First-principles data

the reaction H2O* → OH* + H* on Ru(0001) precovered with 2.9 PF3 per nm², 1.02 nm² cell by RPBE//rev-vdW-DF2 (remark: any barrier to entering the layer is left out) → energy of the activated complex relative to the reactant in the gas phase 0.83 eV
α-cristobalite SiO2(101) surface with 4.9 single silanol groups per nm², O atom (in CHCoO2; bonded to C and Co; one of 2 alike) of the adsorbed product of the step O-Co(C5H5)* + HCOOH → O-Co(O2CH)* + CpH (earlier: CoCp2 binds at O-H and loses Cp as CpH), areal coverage of 0.61 per square nanometer by r2SCAN ΔSCF on r2SCAN+rVV10 geometries (remark: not checked against measurements; the product may have lower forms) → O 1s binding energy shift relative to O bonded to C in gas-phase HCOOH -0.77 eV, initial-state component of the O 1s binding energy shift with respect to O bound to C in gaseous HCOOH 0.63 eV, final-state contribution to the O 1s core-level shift relative to O bonded to C in gas-phase HCOOH -1.40 eV
reaction NiCp(NO)* → Ni(Cp)* + NO* on Si-terminated NiSi2(111) precovered with 5.2 I per nm², surface cell area 1.15 nm² by rev-vdW-DF2 (remark: this method missed its lab check on clean surfaces' barriers; an adsorbed state may be short-lived) → activation barrier relative to the adsorbed reactant 0.51 eV
Ge(110), each top Ge atom capped by one H, after adsorption of 0.7 HF nm⁻², 1.36 nm² surface cell by rev-vdW-DF2//r2SCAN+rVV10 (remark: a rebuilt layer, which a real surface needn't reach; r2SCAN+rVV10 missed its lab check on level shifts) → surface-modification-induced change in vacuum level relative to the electrostatic potential at the slab center 0.42 eV
the reaction CoO(EtCp)* → CoO* + (EtCp)* on Co(0001) by optB88-vdW//rev-vdW-DF2 (remark: this method puts whole depositions too far uphill) → ΔEr (each adsorbed species calculated separately) 0.68 eV
GaP, technetium substitutional on gallium, charge -1, spin 1/2, about C3v symmetry, nucleus: P with 4 Ga at 2.35 to 2.36 Å, 5.88 Å from the atom with the most spin, mean of 3 alike by DFT-HSE06 (remark: the isotropic part lacks core polarization) → A_iso(³¹P) 49.7 MHz, dipolar ³¹P hyperfine coupling T (A∥ = A_iso + 2T) 2.02 MHz
Si(100)-(2×1), with one H on each dimer atom, etch step (*Si)2SiI2 + HI(g) → (*Si)SiI3 + *SiH (HI breaking the Si-Si back bond; once the site has reacted with 1 HI), 1.18 nm² cell by r2SCAN+rVV10 → dipole change Δμ per cell along the outward surface normal (TS minus starting surface) -0.31 e Å, q_Hirshfeld(reacting I, TS) -0.21 e, q_Hirshfeld(reacting H, TS) -0.06 e, Δμz per cell (surface with adsorbed products − initial surface, z pointing out of the surface) -0.10 e Å
individual Ta atom on the (110) surface of Rh by transition-state theory on RPBE with PBEsol's prefactor (remark: the same calculation in r2SCAN+rVV10 missed its lab check on barriers; the adatom is metastable, as it's lower once it enters or rearranges the surface) → surface-diffusion hop rate per path, second-lowest-barrier direction, 25 °C 1.6e-21 s⁻¹, surface-diffusion hop rate per path, second-lowest-barrier direction, 100 °C 6.5e-15 s⁻¹, surface-diffusion hop rate per path, second-lowest-barrier direction, 250 °C 2.2e-07 s⁻¹, surface-diffusion hop rate per path, second-lowest-barrier direction, 400 °C 0.0034 s⁻¹